{"compound": "PdIn10S10", "space_group": "Pbam", "method": "r2SCAN+rVV10", "mean Bader basin volume (Pd) [Å³]": 23.1, "mean Bader basin volume (In) [Å³]": 20.4, "mean Bader basin volume (S) [Å³]": 27.5}
{"compound": "SrPtAuAl5", "space_group": "Imm2", "method": "r2SCAN", "mean Bader basin volume (Sr) [Å³]": 18.8, "mean Bader basin volume (Pt) [Å³]": 39.2, "mean Bader basin volume (Au) [Å³]": 37.3, "mean Bader basin volume (Al) [Å³]": 11.7}
{"compound": "orthorhombic K₂CuVTe₄", "space_group": "Fddd", "method": "r2SCAN+rVV10", "mean Bader basin volume (K) [Å³]": 22.9, "mean Bader basin volume (Cu) [Å³]": 16.2, "mean Bader basin volume (V) [Å³]": 12.4, "mean Bader basin volume (Te) [Å³]": 46.4}
{"compound": "monoclinic NiSbAs", "space_group": "P2/m", "method": "r2SCAN", "mean Bader basin volume (Ni) [Å³]": 12.9, "mean Bader basin volume (Sb) [Å³]": 22.9, "mean Bader basin volume (As) [Å³]": 20.3}
{"compound": "hexagonal Ca₃La₃(BO₃)₅", "space_group": "P6₃mc", "method": "r2SCAN", "mean Bader basin volume (Ca) [Å³]": 11.0, "mean Bader basin volume (La) [Å³]": 17.5, "mean Bader basin volume (B) [Å³]": 1.6, "mean Bader basin volume (O) [Å³]": 14.2}
{"compound": "orthorhombic Al₂O₃", "space_group": "Pnnm", "method": "r2SCAN", "mean Bader basin volume (Al) [Å³]": 3.6, "mean Bader basin volume (O) [Å³]": 19.0}
{"compound": "monoclinic CrFeNi₃", "space_group": "C2/m", "method": "r2SCAN", "mean Bader basin volume (Cr) [Å³]": 10.6, "mean Bader basin volume (Fe) [Å³]": 10.5, "mean Bader basin volume (Ni) [Å³]": 11.8}
{"compound": "LaOS", "space_group": "Cmce", "method": "r2SCAN", "mean Bader basin volume (La) [Å³]": 19.4, "mean Bader basin volume (O) [Å³]": 14.8, "mean Bader basin volume (S) [Å³]": 24.4}
{"compound": "monoclinic Ca₂PtSn₂", "space_group": "C2/m", "method": "r2SCAN", "mean Bader basin volume (Ca) [Å³]": 14.9, "mean Bader basin volume (Pt) [Å³]": 31.1, "mean Bader basin volume (Sn) [Å³]": 33.4}
{"compound": "SrGaF6", "space_group": "Fm-3m", "method": "r2SCAN", "mean Bader basin volume (Sr) [Å³]": 17.9, "mean Bader basin volume (Ga) [Å³]": 6.3, "mean Bader basin volume (F) [Å³]": 17.3}
{"compound": "rhombohedral LaRhSi₂", "space_group": "R3̄m", "method": "r2SCAN", "mean Bader basin volume (La) [Å³]": 22.4, "mean Bader basin volume (Rh) [Å³]": 21.3, "mean Bader basin volume (Si) [Å³]": 17.0}
{"compound": "ScHfSb2", "space_group": "R-3m", "method": "r2SCAN", "mean Bader basin volume (Sc) [Å³]": 12.3, "mean Bader basin volume (Hf) [Å³]": 16.2, "mean Bader basin volume (Sb) [Å³]": 35.3}